First-principles data

Task: estimate the optB88-vdW//rev-vdW-DF2 result for the reaction Ir(EtCp)(CO)2* → Ir(CO)2* + (EtCp)* on Ir(111) precovered with 5.6 NH per nm² (lateral cell area: 1.61 nm²) (remark: the same calculation in rev-vdW-DF2 missed its lab check on clean surfaces' barriers; the layer rearranges into a higher form than its reference, and a lower one may exist; an adsorbate's ring lies on the surface, and has nearly left its metal; the layer has a lower arrangement that the search missed; the barrier may be too high, as the path starts above the reactants' lowest state; the search may have missed a lower arrangement of the layer; no saddle, and the path may rise further).
Answer: E_max(proposed path) − E(adsorbed reactant) 0.72 eV

Task: estimate the r2SCAN+rVV10 result for the reaction C2H4(g) → C2H4* (addition to dangling bonds; one C atom bonds to each site) at two top atoms that face each other across a trough (bare Si and bare Si) on H/Si(110) surface, H-covered everywhere but the reaction site (lateral cell area of 1.25 nm²) (remark: not checked against measurements; one of the step's bonds has already formed).
Answer: adsorption energy before reaction, E(adsorbed) − E(separated) -0.74 eV

Q: What does r2SCAN-D4//ωB97X-D3(BJ) give for the gas-phase ion-pair formation e⁻ + SiBr(NMe2)2 → SiBr(NMe2)⁻ + NMe2⁺ (rearranged) + e⁻ (remark: not checked against measurements)?
A: The thermochemical threshold at 0 K is 7.42 eV.

Q: What does HSE06 ΔSCF give for an O atom (bonded to 3 Zr at 2.02 to 2.15 Å; 2.8 Å from the defect's centre; 4.3 Å into the amorphous ZrO2 from the interface) at an O vacancy (charge +2; 5.6 Å into the amorphous ZrO2 from the interface) in a stack of amorphous ZrO2/amorphous Al2O3 heterostructure (remark: atoms' shifts narrowly missed their lab check; one small model of the interface; includes a wider rearrangement of the stack)?
A: The ΔE_B(O 1s) relative to the same atom in the defect-free system is 0.44 eV.

Q: What does rev-vdW-DF2 give for SiH3Cl adsorbed on a PtSi(011) slab (axes b < a < c), Si-terminated and precovered with 5.1 F per nm² (lateral cell area: 1.58 nm²)?
A: The Bader charge on the adsorbate (net) is 0.04 e, the adsorption-induced work function change is -0.25 eV and the largest harmonic frequency of the adsorbed species is 2210 1/cm.

Q: What does rev-vdW-DF2 give for the reaction Co(CO)3(NO)* → Co(CO)3* + NO* on Si-terminated CoSi2(111) precovered with 5.4 CH3 per nm² (1.12 nm² cell) (remark: the surface itself rearranges)?
A: The stretched Co-N bond length in the TS geometry (bond breaking) is 2.66 angstrom, the magnitude of the imaginary frequency at the transition state in the rigid-slab approximation is 46 1/cm, the q_ads(TS), net Bader charge is -1.85 e and the ZPE correction to the forward barrier is -0.02 eV.

Q: What does RPBE//rev-vdW-DF2 give for the reaction Si2H6* → 2 SiH3* on Si-terminated tetragonal WSi2(112) precovered with 4.0 N(CH3)2 per nm² (lateral cell area: 1.24 nm²) (remark: DFT didn't follow the whole path; the reactant is unbound in this method, so this means little)?
A: The forward activation barrier from the adsorbed reactant is 2.33 eV.

Q: What does HSE06 on r2SCAN geometries give for an In atom (bonded to 6 O; 3.21 Å from the defect) at interstitial H (charge -1; as a hydroxyl; nearest metals Ga at 2.4 Å, Ga at 2.5 Å, Ga at 2.8 Å, In at 2.9 Å and In at 3.2 Å) in In-Ga-O in the amorphous phase (In:Ga at. ratio 1:2) (remark: such values missed their lab check, which had only other elements; a learned potential made the glass; metals trap two of the electrons, and in HSE06 such forms are almost never as stable as charge +1; includes a lasting rearrangement of the glass)?
A: The ¹¹⁵In quadrupole coupling C_Q (eQV_zz/h) is 257 MHz.

Q: What does ωB97X-D3(BJ) give for the transition state for gas-phase addition of H2S to WO2Cl2 to form WO(OH)(SH)Cl2 (on the singlet potential energy surface)?
A: The imaginary frequency magnitude is 1554 1/cm and the net charge of the first reactant fragment from Hirshfeld population analysis is -0.10 e.

Task: estimate the r²SCAN result for a Si₂Ge-back-bonded Ge dangling bond near the interface of SiO2 with strain-free Si0.25Ge0.75(001) (0.9 Å into the Si0.25Ge0.75 from interface 1, total charge 0, reaction: Ge• + HF → Ge-F + H) (remark: one path at one site in one model; the released atom ends up bonded, not free; an end point may not be fully relaxed; the products have a lower arrangement; not checked against measurements).
Answer: E_FS relative to neutral DB + HF(g) 0.01 eV

Task: estimate the HSE06 result for a Sc dopant on a Hf site in HfO2 (space group Pca21, orthorhombic) (charge +1, spin 1, about C1 symmetry, nucleus: Sc with 7 O at 2.08 to 2.28 Å, part of the defect, 2.15 Å from the atom with the most spin) (remark: not checked against measurements; a lower, rearranged state exists; the electron may be partly the host's own; the sign means little, as η is near 1).
Answer: scandium-45 quadrupole coupling constant (QCC) -14.6 MHz and nuclear quadrupole coupling asymmetry η 0.95

Q: What does r²SCAN give for an O atom (bonded to 2 Ga and 1 Zn; 3.44 Å from the defect) at interstitial H (charge -1; as H on metal; nearest metals Zn at 1.6 Å, Zn at 1.9 Å, Ga at 2.5 Å, Zn at 2.6 Å and Ga at 3.0 Å) in amorphous indium gallium zinc oxide with an atomic ratio of In:Ga:Zn = 1:1:2 (remark: not checked against measurements; a learned potential made the glass; usually not the lowest form at this charge; without the cell's charged background, about 0.2 eV higher per unit of positive charge; with the core hole its sign may differ)?
A: The initial-state O 1s binding energy relative to the average for oxygen in the defect-free film is -0.04 eV and the initial-state O 1s core-level shift (CLS) from the same atom's binding energy in the pristine structure is -0.05 eV.